formula, case, functional, remark, log10 of the ZPE-corrected reverse rate constant in s⁻¹ at 125 °C, log10 of the ZPE-corrected reverse rate constant in s⁻¹ at 400 °C
O vacancy near the nitrided SiO2/4H-SiC interface (polar faces), "0.6 Å into the amorphous SiO2 from interface 2, the C face, (000-1), of 4H-SiC against nitrided SiO2, total charge 0, reaction: Si-C + H2O → Si-OH + H-C", r2SCAN+rVV10 + transition-state theory with a kT/h prefactor, one path at one site in one model; an end point may not be fully relaxed; may include a change elsewhere in the stack; not checked against measurements, -11.5, -1.3